Calculated properties

## La3ScO6 (R-3)
DD-RSH-CAM results
computed VBM–CBM gap: 6.94 eV

## Ba6ZrO8 (Fm-3m)
DD-RSH-CAM+SOC results
computed VBM–CBM gap: 5.27 eV

## ordered LaAl0.5Ga0.5 (Pm)
HSE03 results
computed VBM–CBM gap: 0.00 eV

## V4I3Br5 (Cm)
evGW0@r2SCAN results
remark: not the ground state; doubtful: the step to a band edge, which was taken from another method's bands, may not hold here
computed VBM–CBM gap: 3.86 eV

## Sr4NiAu (P4/mmm)
HSE06 results
computed VBM–CBM gap: 0.00 eV

## ordered InAl0.5Ga0.5S3 (P1), at the lattice parameters of In2AlGaSe6
DD-PBE0 results
computed VBM–CBM gap: 3.04 eV

## alpha-B, uniaxial [11-20] strain of +1.5%
r2SCAN0 results
computed VBM–CBM gap: 2.85 eV
observed: unstrained B (phase not stated): band gap = 1.55 eV (298 K)

## antifluorite Na2S
HSE06 results
computed VBM–CBM gap: 3.47 eV

## ordered Mg0.6Zn0.4Se0.4Te0.6 (Imm2), at the lattice parameters of Cd3Zn2Se2Te3
TASK results
computed VBM–CBM gap: 3.13 eV

## In3SbTe2 (Immm), under an applied pressure of 2 GPa
HSE06 results
computed VBM–CBM gap: 0.00 eV

## Zn3Si (Pmmm), at the lattice parameters of Cu3Si
HSE06 results
computed VBM–CBM gap: 0.00 eV

## MgY2F8 (C2/m)
HSE06 results
computed VBM–CBM gap: 9.57 eV

## zincblende BP (F-43m), under biaxial strain of -1% in the (110) plane
GFN1-xTB (tight binding) results
computed VBM–CBM gap: 1.98 eV
observed: unstrained BP (adamantine, F-43m): band gap = 2.0 eV (300 K)

## Sc3S2 (R-3m), uniaxial [0001] strain of +2.4%
HSE06 results
computed VBM–CBM gap: 0.00 eV

## Ti2Se (P63/mmc)
mBEEF results
computed VBM–CBM gap: 0.00 eV

## VTeSe (P2/m)
rVV10 results
computed VBM–CBM gap: 0.00 eV